Calculated properties

Ba4N2FCl (R-3m) / PET-MAD-S 1.6 (machine-learned potential) / softest optical mode frequency at q = 0 (negative if unstable) 31.43 cm-1